Relaxed structures from a DFT study of these cases:
- MoOCl4 adsorbed on hydroxylated rutile SnO2(110), with 4.7 terminal OH and 4.7 bridging OH per nm²
- the reaction O-H* + MoOCl4 → O-MoOCl3* + HCl on hydroxylated rutile SnO2(110), with 4.7 terminal OH and 4.7 bridging OH per nm²
- the reaction O-H* + MoOCl4 → O-MoCl4(OH)* on hydroxylated rutile SnO2(110), with 4.7 terminal OH and 4.7 bridging OH per nm²

They can include metastable forms and reference structures, such as a clean host or a free molecule. Learned potentials proposed many of the starting structures, and made any amorphous part.

A slab (Cl4H24MoO109Sn48), relaxed in r2SCAN+rVV10 with the first 90 atoms held:
186
Lattice="11.7086 0 0 4.0184 10.9974 0 0 0 35" pbc="T T F"
H 0.828 0.143 6.003
H 3.453 1.976 6.006
H 6.062 3.806 6
H 8.692 5.643 6.003
H 11.317 7.475 6.007
H 13.927 9.304 6.001
O 2.922 1.295 6.444
O 5.537 3.125 6.444
O 8.164 4.962 6.444
O 10.786 6.794 6.445
O 13.402 8.622 6.445
O 4.319 10.459 6.444
H 6.565 1.755 6.693
H 9.187 3.588 6.692
H 11.807 5.422 6.694
H 2.718 7.256 6.695
H 5.341 9.089 6.694
H 7.963 10.921 6.693
O 7.095 1.01 7.107
O 9.716 2.843 7.107
O 12.337 4.676 7.109
O 3.249 6.51 7.108
O 5.871 8.343 7.108
O 8.492 10.176 7.108
O 9.669 0.12 8.24
O 12.29 1.953 8.241
O 3.202 3.786 8.242
O 5.824 5.618 8.24
O 8.445 7.452 8.241
O 11.066 9.284 8.242
Sn 2.659 1.777 8.392
Sn 5.279 3.61 8.392
Sn 7.901 5.443 8.391
Sn 10.522 7.275 8.392
Sn 13.143 9.109 8.392
Sn 4.056 10.942 8.392
Sn 8.5 1.793 8.464
Sn 11.122 3.626 8.466
Sn 2.034 5.459 8.466
Sn 4.655 7.292 8.465
Sn 7.277 9.125 8.466
Sn 9.898 10.958 8.466
O 4.719 1.633 8.638
O 7.339 3.466 8.635
O 9.961 5.299 8.638
O 12.582 7.132 8.638
O 3.494 8.965 8.635
O 6.116 10.798 8.637
O 7.262 0.776 9.745
O 9.883 2.609 9.745
O 12.504 4.442 9.746
O 3.417 6.274 9.746
O 6.038 8.107 9.745
O 8.659 9.94 9.746
O 11.658 0.071 10.449
O 2.571 1.904 10.45
O 5.192 3.738 10.449
O 7.813 5.57 10.449
O 10.434 7.403 10.45
O 13.056 9.236 10.45
Sn 1.314 0.911 11.747
O 5.114 1.058 11.712
Sn 3.936 2.744 11.747
O 7.735 2.891 11.712
Sn 6.556 4.577 11.747
O 10.356 4.724 11.713
Sn 9.178 6.41 11.747
O 12.977 6.557 11.713
Sn 11.799 8.243 11.747
O 3.89 8.39 11.713
Sn 14.42 10.076 11.748
O 6.511 10.223 11.714
Sn 7.173 0.904 11.802
Sn 9.794 2.737 11.802
Sn 12.415 4.57 11.802
Sn 3.328 6.403 11.802
Sn 5.949 8.236 11.802
Sn 8.57 10.069 11.802
O 9.226 0.759 11.857
O 11.847 2.592 11.857
O 2.76 4.425 11.858
O 5.381 6.258 11.858
O 8.002 8.091 11.858
O 10.623 9.924 11.857
O 2.657 1.782 13.054
O 5.278 3.615 13.054
O 7.899 5.448 13.054
O 10.52 7.28 13.054
O 13.141 9.114 13.054
O 4.054 10.947 13.054
O 7.125 0.975 13.847
O 9.742 2.805 13.846
O 12.368 4.643 13.846
O 3.279 6.476 13.849
O 8.521 10.137 13.847
O 5.9 8.306 13.851
O 9.643 0.163 15.047
O 12.261 1.996 15.048
O 3.177 3.834 15.045
O 5.796 5.663 15.042
Sn 11.695 0.017 15.102
Sn 2.608 1.854 15.097
Sn 5.23 3.684 15.101
Sn 11.084 3.677 15.144
Sn 7.848 5.517 15.1
Sn 10.471 7.351 15.097
O 8.415 7.496 15.051
Sn 13.095 9.183 15.104
O 11.044 9.328 15.051
Sn 5.846 0.013 15.151
O 4.667 1.699 15.187
Sn 8.467 1.844 15.157
O 7.289 3.53 15.186
O 9.907 5.363 15.186
Sn 13.714 5.516 15.155
O 12.532 7.198 15.19
Sn 4.621 7.341 15.155
O 3.444 9.028 15.196
Sn 7.239 9.178 15.16
O 6.063 10.863 15.183
O 7.215 0.845 16.449
O 12.448 4.521 16.436
O 8.615 10.012 16.443
O 9.834 2.685 16.451
O 3.363 6.367 16.467
O 5.968 8.185 16.46
O 2.518 1.983 17.147
O 11.609 0.122 17.163
O 5.143 3.821 17.157
O 7.754 5.641 17.157
O 10.396 7.462 17.151
O 13.026 9.298 17.17
O 5.07 1.121 18.245
O 6.464 10.29 18.205
O 7.683 2.95 18.255
O 10.31 4.784 18.262
O 12.937 6.623 18.279
Sn 1.289 0.957 18.428
Sn 3.907 2.787 18.431
Sn 6.525 4.623 18.447
Sn 9.146 6.454 18.429
Sn 11.762 8.291 18.43
O 3.833 8.433 18.404
Sn 7.123 0.975 18.508
Sn 9.742 2.808 18.512
Sn 12.364 4.629 18.474
Sn 3.283 6.455 18.54
Sn 5.914 8.314 18.515
Sn 8.52 10.144 18.499
Sn 14.39 10.128 18.461
O 2.731 4.454 18.618
O 7.99 8.129 18.622
O 10.596 9.964 18.645
O 9.202 0.8 18.657
O 11.822 2.63 18.652
O 5.351 6.305 18.69
O 2.693 1.736 19.782
O 5.305 3.571 19.79
O 7.939 5.405 19.791
O 10.54 7.254 19.789
O 13.123 9.12 19.811
O 4.091 10.925 19.801
H 3.233 0.986 20.192
H 5.831 2.83 20.217
H 8.469 4.657 20.209
H 11.059 6.521 20.225
H 4.626 10.204 20.242
H 13.594 8.439 20.339
O 12.154 5.161 20.413
O 5.831 8.934 20.429
O 8.238 10.629 20.437
O 6.867 1.463 20.452
O 9.467 3.289 20.453
H 13.694 6.106 20.606
O 2.804 6.654 20.552
H 7.626 9.978 20.82
H 6.367 0.778 20.917
H 8.928 2.612 20.889
H 11.829 4.458 20.989
H 5.619 8.229 21.059
Cl 5.519 6.216 22.063
Cl 2.973 4.248 22.416
Cl 3.588 8.782 22.626
Mo 3.343 6.479 22.849
Cl 12.773 6.842 23.021
O 3.682 6.356 24.464

A slab (Cl4H24MoO109Sn48), relaxed in r2SCAN+rVV10 with the first 90 atoms held:
186
Lattice="11.7086 0 0 4.0184 10.9974 0 0 0 35" pbc="T T F"
H 0.828 0.143 6.003
H 3.453 1.976 6.006
H 6.062 3.806 6
H 8.692 5.643 6.003
H 11.317 7.475 6.007
H 13.927 9.304 6.001
O 2.922 1.295 6.444
O 5.537 3.125 6.444
O 8.164 4.962 6.444
O 10.786 6.794 6.445
O 13.402 8.622 6.445
O 4.319 10.459 6.444
H 6.565 1.755 6.693
H 9.187 3.588 6.692
H 11.807 5.422 6.694
H 2.718 7.256 6.695
H 5.341 9.089 6.694
H 7.963 10.921 6.693
O 7.095 1.01 7.107
O 9.716 2.843 7.107
O 12.337 4.676 7.109
O 3.249 6.51 7.108
O 5.871 8.343 7.108
O 8.492 10.176 7.108
O 9.669 0.12 8.24
O 12.29 1.953 8.241
O 3.202 3.786 8.242
O 5.824 5.618 8.24
O 8.445 7.452 8.241
O 11.066 9.284 8.242
Sn 2.659 1.777 8.392
Sn 5.279 3.61 8.392
Sn 7.901 5.443 8.391
Sn 10.522 7.275 8.392
Sn 13.143 9.109 8.392
Sn 4.056 10.942 8.392
Sn 8.5 1.793 8.464
Sn 11.122 3.626 8.466
Sn 2.034 5.459 8.466
Sn 4.655 7.292 8.465
Sn 7.277 9.125 8.466
Sn 9.898 10.958 8.466
O 4.719 1.633 8.638
O 7.339 3.466 8.635
O 9.961 5.299 8.638
O 12.582 7.132 8.638
O 3.494 8.965 8.635
O 6.116 10.798 8.637
O 7.262 0.776 9.745
O 9.883 2.609 9.745
O 12.504 4.442 9.746
O 3.417 6.274 9.746
O 6.038 8.107 9.745
O 8.659 9.94 9.746
O 11.658 0.071 10.449
O 2.571 1.904 10.45
O 5.192 3.738 10.449
O 7.813 5.57 10.449
O 10.434 7.403 10.45
O 13.056 9.236 10.45
Sn 1.314 0.911 11.747
O 5.114 1.058 11.712
Sn 3.936 2.744 11.747
O 7.735 2.891 11.712
Sn 6.556 4.577 11.747
O 10.356 4.724 11.713
Sn 9.178 6.41 11.747
O 12.977 6.557 11.713
Sn 11.799 8.243 11.747
O 3.89 8.39 11.713
Sn 14.42 10.076 11.748
O 6.511 10.223 11.714
Sn 7.173 0.904 11.802
Sn 9.794 2.737 11.802
Sn 12.415 4.57 11.802
Sn 3.328 6.403 11.802
Sn 5.949 8.236 11.802
Sn 8.57 10.069 11.802
O 9.226 0.759 11.857
O 11.847 2.592 11.857
O 2.76 4.425 11.858
O 5.381 6.258 11.858
O 8.002 8.091 11.858
O 10.623 9.924 11.857
O 2.657 1.782 13.054
O 5.278 3.615 13.054
O 7.899 5.448 13.054
O 10.52 7.28 13.054
O 13.141 9.114 13.054
O 4.054 10.947 13.054
O 7.122 0.977 13.845
O 9.746 2.811 13.846
O 12.366 4.641 13.849
O 3.278 6.474 13.848
O 5.899 8.307 13.848
O 8.518 10.14 13.846
O 9.642 0.165 15.041
O 12.265 1.999 15.046
O 3.178 3.831 15.048
O 5.795 5.661 15.049
O 8.417 7.496 15.046
O 11.039 9.329 15.04
Sn 5.844 0.011 15.148
Sn 11.695 0.02 15.098
Sn 8.468 1.846 15.147
Sn 2.609 1.854 15.103
Sn 5.229 3.685 15.106
Sn 7.848 5.518 15.102
Sn 10.471 7.351 15.099
Sn 13.092 9.184 15.098
O 4.668 1.699 15.193
O 7.286 3.531 15.193
Sn 11.088 3.68 15.157
O 9.908 5.364 15.19
Sn 13.708 5.512 15.154
O 12.53 7.197 15.19
Sn 4.62 7.344 15.154
O 3.443 9.03 15.187
Sn 7.241 9.177 15.154
O 6.065 10.864 15.19
O 7.21 0.851 16.442
O 9.83 2.682 16.447
O 5.988 8.178 16.45
O 8.608 10.016 16.448
O 12.457 4.517 16.454
O 3.366 6.346 16.452
O 11.607 0.148 17.15
O 2.525 1.986 17.162
O 5.141 3.81 17.177
O 7.756 5.643 17.16
O 10.384 7.477 17.153
O 13.003 9.309 17.152
O 10.302 4.786 18.248
O 3.839 8.454 18.244
O 5.063 1.122 18.271
O 7.682 2.953 18.269
O 12.928 6.618 18.271
O 6.46 10.287 18.251
Sn 1.281 0.961 18.431
Sn 9.145 6.459 18.433
Sn 11.765 8.292 18.436
Sn 14.388 10.127 18.43
Sn 7.129 0.967 18.49
Sn 3.903 2.793 18.456
Sn 9.745 2.81 18.503
Sn 6.526 4.626 18.451
Sn 12.363 4.643 18.513
Sn 3.277 6.48 18.507
Sn 5.897 8.311 18.504
Sn 8.518 10.139 18.503
O 9.202 0.803 18.646
O 10.595 9.963 18.648
O 11.824 2.636 18.652
O 2.738 4.472 18.685
O 5.353 6.297 18.672
O 7.97 8.13 18.657
O 2.684 1.738 19.801
O 5.335 3.546 19.847
O 7.934 5.411 19.8
O 10.547 7.243 19.79
O 13.165 9.088 19.787
O 4.082 10.913 19.785
H 3.211 0.996 20.221
H 5.892 2.762 20.176
H 8.463 4.669 20.219
H 11.074 6.491 20.202
H 13.699 8.344 20.206
H 4.62 10.166 20.195
O 6.876 1.447 20.434
O 3.028 7.034 20.441
O 5.616 8.817 20.444
O 9.509 3.295 20.451
O 12.052 5.119 20.453
O 8.257 10.598 20.451
H 6.343 0.781 20.89
H 8.985 2.62 20.905
H 11.493 4.444 20.866
H 5.043 8.159 20.866
H 7.728 9.915 20.887
H 2.599 6.338 20.959
Cl 2.887 4.285 22.223
Cl 5.508 6.098 22.286
Cl 4.647 1.759 22.821
Cl 7.247 3.548 22.899
Mo 5.006 4.014 23.058
O 4.793 4.251 24.676

A slab (Cl4H24MoO109Sn48), relaxed in r2SCAN+rVV10 with the first 90 atoms held:
186
Lattice="11.7086 0 0 4.0184 10.9974 0 0 0 35" pbc="T T F"
H 0.828 0.143 6.003
H 3.453 1.976 6.006
H 6.062 3.806 6
H 8.692 5.643 6.003
H 11.317 7.475 6.007
H 13.927 9.304 6.001
O 2.922 1.295 6.444
O 5.537 3.125 6.444
O 8.164 4.962 6.444
O 10.786 6.794 6.445
O 13.402 8.622 6.445
O 4.319 10.459 6.444
H 6.565 1.755 6.693
H 9.187 3.588 6.692
H 11.807 5.422 6.694
H 2.718 7.256 6.695
H 5.341 9.089 6.694
H 7.963 10.921 6.693
O 7.095 1.01 7.107
O 9.716 2.843 7.107
O 12.337 4.676 7.109
O 3.249 6.51 7.108
O 5.871 8.343 7.108
O 8.492 10.176 7.108
O 9.669 0.12 8.24
O 12.29 1.953 8.241
O 3.202 3.786 8.242
O 5.824 5.618 8.24
O 8.445 7.452 8.241
O 11.066 9.284 8.242
Sn 2.659 1.777 8.392
Sn 5.279 3.61 8.392
Sn 7.901 5.443 8.391
Sn 10.522 7.275 8.392
Sn 13.143 9.109 8.392
Sn 4.056 10.942 8.392
Sn 8.5 1.793 8.464
Sn 11.122 3.626 8.466
Sn 2.034 5.459 8.466
Sn 4.655 7.292 8.465
Sn 7.277 9.125 8.466
Sn 9.898 10.958 8.466
O 4.719 1.633 8.638
O 7.339 3.466 8.635
O 9.961 5.299 8.638
O 12.582 7.132 8.638
O 3.494 8.965 8.635
O 6.116 10.798 8.637
O 7.262 0.776 9.745
O 9.883 2.609 9.745
O 12.504 4.442 9.746
O 3.417 6.274 9.746
O 6.038 8.107 9.745
O 8.659 9.94 9.746
O 11.658 0.071 10.449
O 2.571 1.904 10.45
O 5.192 3.738 10.449
O 7.813 5.57 10.449
O 10.434 7.403 10.45
O 13.056 9.236 10.45
Sn 1.314 0.911 11.747
O 5.114 1.058 11.712
Sn 3.936 2.744 11.747
O 7.735 2.891 11.712
Sn 6.556 4.577 11.747
O 10.356 4.724 11.713
Sn 9.178 6.41 11.747
O 12.977 6.557 11.713
Sn 11.799 8.243 11.747
O 3.89 8.39 11.713
Sn 14.42 10.076 11.748
O 6.511 10.223 11.714
Sn 7.173 0.904 11.802
Sn 9.794 2.737 11.802
Sn 12.415 4.57 11.802
Sn 3.328 6.403 11.802
Sn 5.949 8.236 11.802
Sn 8.57 10.069 11.802
O 9.226 0.759 11.857
O 11.847 2.592 11.857
O 2.76 4.425 11.858
O 5.381 6.258 11.858
O 8.002 8.091 11.858
O 10.623 9.924 11.857
O 2.657 1.782 13.054
O 5.278 3.615 13.054
O 7.899 5.448 13.054
O 10.52 7.28 13.054
O 13.141 9.114 13.054
O 4.054 10.947 13.054
O 7.127 0.973 13.846
O 9.743 2.802 13.845
O 12.368 4.641 13.844
O 3.281 6.475 13.847
O 8.521 10.134 13.847
O 5.903 8.306 13.852
O 12.261 1.995 15.05
O 3.178 3.834 15.044
O 5.797 5.663 15.041
Sn 11.696 0.015 15.103
O 9.644 0.16 15.052
Sn 2.609 1.852 15.096
Sn 5.232 3.684 15.101
Sn 11.084 3.676 15.142
Sn 7.849 5.516 15.101
Sn 13.715 5.514 15.148
Sn 10.472 7.349 15.099
O 8.416 7.495 15.056
Sn 13.096 9.181 15.109
O 11.046 9.326 15.056
Sn 5.847 0.011 15.15
O 4.668 1.699 15.184
Sn 8.467 1.844 15.159
O 7.289 3.529 15.182
O 9.908 5.363 15.183
O 12.534 7.196 15.188
Sn 4.624 7.342 15.151
O 3.444 9.026 15.194
Sn 7.239 9.177 15.166
O 6.063 10.862 15.179
O 7.216 0.843 16.447
O 9.833 2.691 16.449
O 12.446 4.528 16.432
O 8.613 10.014 16.441
O 3.361 6.371 16.46
O 5.96 8.184 16.467
O 2.522 1.979 17.144
O 11.617 0.109 17.163
O 5.146 3.823 17.154
O 7.756 5.638 17.158
O 10.406 7.449 17.155
O 13.037 9.282 17.181
O 5.074 1.12 18.24
O 6.464 10.286 18.201
O 7.682 2.948 18.251
O 10.316 4.785 18.272
O 12.946 6.623 18.306
Sn 1.295 0.954 18.427
Sn 3.914 2.781 18.426
Sn 6.528 4.619 18.448
Sn 9.146 6.451 18.434
Sn 11.761 8.287 18.439
O 3.824 8.421 18.449
Sn 7.128 0.968 18.507
Sn 9.741 2.81 18.513
Sn 12.367 4.618 18.469
Sn 3.285 6.444 18.522
Sn 5.916 8.311 18.53
Sn 8.519 10.143 18.498
Sn 14.394 10.13 18.468
O 9.208 0.808 18.635
O 11.823 2.624 18.64
O 2.735 4.447 18.591
O 7.994 8.126 18.609
O 10.589 9.96 18.626
O 5.346 6.299 18.703
O 2.697 1.739 19.779
O 5.307 3.572 19.789
O 7.937 5.405 19.792
O 10.537 7.259 19.797
O 13.07 9.202 19.791
O 4.093 10.935 19.8
H 3.236 0.99 20.192
H 5.831 2.833 20.219
H 8.467 4.657 20.213
H 11.048 6.549 20.264
H 4.61 10.225 20.271
O 6.873 1.458 20.449
O 12.202 5.146 20.408
O 5.875 8.928 20.437
O 8.239 10.633 20.433
O 9.46 3.288 20.451
H 13.612 6.013 20.622
O 2.795 6.47 20.57
H 13.412 8.825 20.625
H 7.626 9.982 20.817
H 6.37 0.777 20.919
H 8.924 2.611 20.889
H 11.943 4.46 21.036
H 5.642 8.222 21.06
O 5.036 6.675 21.86
Cl 3.269 8.939 22.329
Mo 3.494 6.555 22.532
Cl 3.3 4.271 22.553
Cl 12.822 6.719 22.961
Cl 4.005 6.7 24.723

A slab (Cl4H24MoO109Sn48), relaxed in r2SCAN+rVV10 with the first 90 atoms held:
186
Lattice="11.7086 0 0 4.0184 10.9974 0 0 0 35" pbc="T T F"
H 0.828 0.143 6.003
H 3.453 1.976 6.006
H 6.062 3.806 6
H 8.692 5.643 6.003
H 11.317 7.475 6.007
H 13.927 9.304 6.001
O 2.922 1.295 6.444
O 5.537 3.125 6.444
O 8.164 4.962 6.444
O 10.786 6.794 6.445
O 13.402 8.622 6.445
O 4.319 10.459 6.444
H 6.565 1.755 6.693
H 9.187 3.588 6.692
H 11.807 5.422 6.694
H 2.718 7.256 6.695
H 5.341 9.089 6.694
H 7.963 10.921 6.693
O 7.095 1.01 7.107
O 9.716 2.843 7.107
O 12.337 4.676 7.109
O 3.249 6.51 7.108
O 5.871 8.343 7.108
O 8.492 10.176 7.108
O 9.669 0.12 8.24
O 12.29 1.953 8.241
O 3.202 3.786 8.242
O 5.824 5.618 8.24
O 8.445 7.452 8.241
O 11.066 9.284 8.242
Sn 2.659 1.777 8.392
Sn 5.279 3.61 8.392
Sn 7.901 5.443 8.391
Sn 10.522 7.275 8.392
Sn 13.143 9.109 8.392
Sn 4.056 10.942 8.392
Sn 8.5 1.793 8.464
Sn 11.122 3.626 8.466
Sn 2.034 5.459 8.466
Sn 4.655 7.292 8.465
Sn 7.277 9.125 8.466
Sn 9.898 10.958 8.466
O 4.719 1.633 8.638
O 7.339 3.466 8.635
O 9.961 5.299 8.638
O 12.582 7.132 8.638
O 3.494 8.965 8.635
O 6.116 10.798 8.637
O 7.262 0.776 9.745
O 9.883 2.609 9.745
O 12.504 4.442 9.746
O 3.417 6.274 9.746
O 6.038 8.107 9.745
O 8.659 9.94 9.746
O 11.658 0.071 10.449
O 2.571 1.904 10.45
O 5.192 3.738 10.449
O 7.813 5.57 10.449
O 10.434 7.403 10.45
O 13.056 9.236 10.45
Sn 1.314 0.911 11.747
O 5.114 1.058 11.712
Sn 3.936 2.744 11.747
O 7.735 2.891 11.712
Sn 6.556 4.577 11.747
O 10.356 4.724 11.713
Sn 9.178 6.41 11.747
O 12.977 6.557 11.713
Sn 11.799 8.243 11.747
O 3.89 8.39 11.713
Sn 14.42 10.076 11.748
O 6.511 10.223 11.714
Sn 7.173 0.904 11.802
Sn 9.794 2.737 11.802
Sn 12.415 4.57 11.802
Sn 3.328 6.403 11.802
Sn 5.949 8.236 11.802
Sn 8.57 10.069 11.802
O 9.226 0.759 11.857
O 11.847 2.592 11.857
O 2.76 4.425 11.858
O 5.381 6.258 11.858
O 8.002 8.091 11.858
O 10.623 9.924 11.857
O 2.657 1.782 13.054
O 5.278 3.615 13.054
O 7.899 5.448 13.054
O 10.52 7.28 13.054
O 13.141 9.114 13.054
O 4.054 10.947 13.054
O 7.122 0.976 13.848
O 9.744 2.809 13.847
O 12.365 4.642 13.848
O 3.278 6.475 13.848
O 5.899 8.308 13.848
O 8.52 10.141 13.848
O 9.642 0.165 15.044
O 12.263 1.998 15.043
O 3.175 3.83 15.044
O 5.797 5.664 15.044
O 8.418 7.497 15.044
O 11.039 9.329 15.044
Sn 11.695 0.02 15.1
Sn 2.607 1.852 15.1
Sn 5.228 3.686 15.1
Sn 7.849 5.519 15.1
Sn 10.471 7.351 15.1
Sn 13.092 9.184 15.1
Sn 5.844 0.013 15.155
O 4.666 1.699 15.19
Sn 8.465 1.846 15.153
O 7.287 3.532 15.19
Sn 11.088 3.679 15.154
O 9.909 5.365 15.19
Sn 13.708 5.512 15.154
O 12.53 7.197 15.19
Sn 4.621 7.345 15.155
O 3.442 9.031 15.189
Sn 7.242 9.178 15.154
O 6.064 10.863 15.19
O 9.832 2.683 16.45
O 7.211 0.851 16.451
O 12.453 4.517 16.452
O 3.366 6.348 16.451
O 5.986 8.184 16.453
O 8.607 10.015 16.453
O 11.608 0.146 17.156
O 2.519 1.978 17.157
O 5.139 3.813 17.156
O 7.762 5.647 17.156
O 10.383 7.479 17.156
O 13.003 9.31 17.156
O 5.063 1.121 18.26
O 7.684 2.954 18.263
O 10.306 4.785 18.263
O 12.927 6.619 18.268
O 3.836 8.45 18.257
O 6.462 10.285 18.273
Sn 1.281 0.961 18.439
Sn 3.902 2.793 18.436
Sn 6.524 4.626 18.435
Sn 9.147 6.46 18.435
Sn 11.767 8.292 18.437
Sn 14.387 10.125 18.435
Sn 7.122 0.977 18.509
Sn 9.745 2.807 18.504
Sn 12.365 4.642 18.511
Sn 3.278 6.474 18.507
Sn 5.897 8.309 18.509
Sn 8.521 10.141 18.51
O 9.199 0.8 18.658
O 11.822 2.634 18.66
O 2.734 4.467 18.665
O 5.356 6.299 18.662
O 7.974 8.133 18.663
O 10.598 9.965 18.661
O 2.687 1.745 19.795
O 5.309 3.575 19.794
O 7.938 5.403 19.79
O 10.554 7.238 19.794
O 13.172 9.076 19.795
O 4.083 10.908 19.794
H 3.218 1 20.21
H 5.841 2.83 20.208
H 8.468 4.655 20.203
H 11.085 6.489 20.206
H 13.702 8.331 20.208
H 4.613 10.157 20.204
O 6.86 1.461 20.457
O 9.487 3.283 20.453
O 12.099 5.124 20.459
O 3.024 6.963 20.457
O 5.601 8.782 20.455
O 8.277 10.65 20.456
H 6.319 0.785 20.89
H 8.954 2.606 20.893
H 11.565 4.446 20.898
H 2.506 6.282 20.908
H 5.032 8.114 20.867
H 7.804 9.952 20.929
O 8.223 7.84 21.771
Cl 5.819 5.853 22.345
Cl 8.773 5.089 23.103
Mo 7.609 7.064 23.094
Cl 6.083 8.572 23.9
Cl 8.954 7.703 24.829

A slab (Cl4H24MoO109Sn48), relaxed in r2SCAN+rVV10 with the first 90 atoms held:
186
Lattice="11.7086 0 0 4.0184 10.9974 0 0 0 35" pbc="T T F"
H 0.828 0.143 6.003
H 3.453 1.976 6.006
H 6.062 3.806 6
H 8.692 5.643 6.003
H 11.317 7.475 6.007
H 13.927 9.304 6.001
O 2.922 1.295 6.444
O 5.537 3.125 6.444
O 8.164 4.962 6.444
O 10.786 6.794 6.445
O 13.402 8.622 6.445
O 4.319 10.459 6.444
H 6.565 1.755 6.693
H 9.187 3.588 6.692
H 11.807 5.422 6.694
H 2.718 7.256 6.695
H 5.341 9.089 6.694
H 7.963 10.921 6.693
O 7.095 1.01 7.107
O 9.716 2.843 7.107
O 12.337 4.676 7.109
O 3.249 6.51 7.108
O 5.871 8.343 7.108
O 8.492 10.176 7.108
O 9.669 0.12 8.24
O 12.29 1.953 8.241
O 3.202 3.786 8.242
O 5.824 5.618 8.24
O 8.445 7.452 8.241
O 11.066 9.284 8.242
Sn 2.659 1.777 8.392
Sn 5.279 3.61 8.392
Sn 7.901 5.443 8.391
Sn 10.522 7.275 8.392
Sn 13.143 9.109 8.392
Sn 4.056 10.942 8.392
Sn 8.5 1.793 8.464
Sn 11.122 3.626 8.466
Sn 2.034 5.459 8.466
Sn 4.655 7.292 8.465
Sn 7.277 9.125 8.466
Sn 9.898 10.958 8.466
O 4.719 1.633 8.638
O 7.339 3.466 8.635
O 9.961 5.299 8.638
O 12.582 7.132 8.638
O 3.494 8.965 8.635
O 6.116 10.798 8.637
O 7.262 0.776 9.745
O 9.883 2.609 9.745
O 12.504 4.442 9.746
O 3.417 6.274 9.746
O 6.038 8.107 9.745
O 8.659 9.94 9.746
O 11.658 0.071 10.449
O 2.571 1.904 10.45
O 5.192 3.738 10.449
O 7.813 5.57 10.449
O 10.434 7.403 10.45
O 13.056 9.236 10.45
Sn 1.314 0.911 11.747
O 5.114 1.058 11.712
Sn 3.936 2.744 11.747
O 7.735 2.891 11.712
Sn 6.556 4.577 11.747
O 10.356 4.724 11.713
Sn 9.178 6.41 11.747
O 12.977 6.557 11.713
Sn 11.799 8.243 11.747
O 3.89 8.39 11.713
Sn 14.42 10.076 11.748
O 6.511 10.223 11.714
Sn 7.173 0.904 11.802
Sn 9.794 2.737 11.802
Sn 12.415 4.57 11.802
Sn 3.328 6.403 11.802
Sn 5.949 8.236 11.802
Sn 8.57 10.069 11.802
O 9.226 0.759 11.857
O 11.847 2.592 11.857
O 2.76 4.425 11.858
O 5.381 6.258 11.858
O 8.002 8.091 11.858
O 10.623 9.924 11.857
O 2.657 1.782 13.054
O 5.278 3.615 13.054
O 7.899 5.448 13.054
O 10.52 7.28 13.054
O 13.141 9.114 13.054
O 4.054 10.947 13.054
O 7.123 0.976 13.848
O 9.743 2.809 13.848
O 12.364 4.642 13.848
O 3.277 6.475 13.847
O 5.898 8.308 13.847
O 8.52 10.141 13.848
O 9.641 0.165 15.043
O 12.262 1.998 15.044
O 3.176 3.831 15.043
O 5.796 5.663 15.043
O 8.417 7.497 15.045
O 11.038 9.329 15.043
Sn 11.694 0.02 15.099
Sn 2.607 1.853 15.099
Sn 5.228 3.686 15.101
Sn 7.849 5.518 15.1
Sn 10.47 7.352 15.1
Sn 13.091 9.184 15.1
Sn 5.845 0.014 15.154
O 4.666 1.699 15.191
Sn 8.465 1.846 15.156
O 7.287 3.531 15.19
Sn 11.086 3.679 15.154
O 9.908 5.365 15.191
Sn 13.708 5.512 15.154
O 12.529 7.198 15.19
Sn 4.62 7.344 15.153
O 3.441 9.031 15.19
Sn 7.242 9.178 15.154
O 6.063 10.864 15.189
O 5.986 8.18 16.449
O 7.209 0.849 16.455
O 9.831 2.684 16.452
O 12.453 4.516 16.45
O 3.366 6.35 16.452
O 8.608 10.017 16.451
O 11.604 0.148 17.154
O 2.521 1.98 17.155
O 5.141 3.812 17.158
O 7.76 5.642 17.157
O 10.383 7.479 17.157
O 13.001 9.312 17.157
O 5.065 1.12 18.273
O 7.683 2.952 18.268
O 10.306 4.786 18.265
O 12.927 6.62 18.264
O 3.84 8.453 18.266
O 6.455 10.284 18.252
Sn 1.281 0.962 18.433
Sn 3.902 2.794 18.437
Sn 6.523 4.626 18.439
Sn 9.144 6.458 18.435
Sn 11.766 8.293 18.438
Sn 14.387 10.126 18.435
Sn 7.123 0.975 18.514
Sn 9.744 2.809 18.51
Sn 12.367 4.641 18.505
Sn 3.277 6.476 18.51
Sn 5.899 8.308 18.505
Sn 8.516 10.141 18.507
O 9.2 0.801 18.662
O 11.821 2.634 18.659
O 2.735 4.468 18.66
O 5.355 6.301 18.666
O 7.975 8.132 18.65
O 10.593 9.964 18.675
O 2.685 1.745 19.791
O 5.307 3.577 19.797
O 7.932 5.406 19.795
O 10.555 7.231 19.791
O 13.175 9.075 19.792
O 4.082 10.912 19.792
H 3.217 0.994 20.199
H 5.835 2.833 20.214
H 8.465 4.659 20.206
H 11.089 6.485 20.203
H 13.705 8.328 20.207
H 4.613 10.166 20.205
O 6.876 1.464 20.463
O 9.487 3.295 20.458
O 12.113 5.124 20.453
O 3.017 6.963 20.458
O 5.646 8.81 20.452
O 8.206 10.61 20.451
H 7.596 9.961 20.833
H 6.39 0.771 20.933
H 8.955 2.616 20.898
H 11.581 4.45 20.9
H 2.483 6.287 20.9
H 5.137 8.124 20.909
O 8.33 7.843 21.778
Cl 11.03 9.394 22.36
Mo 9.249 8.167 23.11
Cl 10.687 6.381 23.184
Cl 8.375 10.146 23.863
Cl 8.137 7.167 24.84
